- MnVO4 in C2/m: r²SCAN+U, with HSE06's ε∞ low-frequency dielectric constant 15.5
- uzonite (tetraarsenic pentasulfide): DD-r²SCANH with spin-orbit coupling calculated Eg 2.93 eV
- LiGaO2 in P212121: DFT (r2SCAN) E_f -2.21 eV per atom
- VWO4 in P-1: r²SCAN+U mean atomic volume 10.9 Å³/atom
- Ti5ON4 in C2/m: DFT (r2SCAN) bulk modulus B 275 GPa
- GdSiBO5 in P2_1/c: DFT (r2SCAN) rigidity modulus 84 GPa, tensile modulus 213 GPa
- SrMn2O3 in P-3m1: r²SCAN+U bulk modulus B 131 GPa
- Sc2TiB4S in P-6m2, spin-orbit: if heavy: DFT (r2SCAN) electrical resistivity of a square nanowire 8 nm wide at room temperature (r2SCAN, with any SOC correction) 18.7 uOhm cm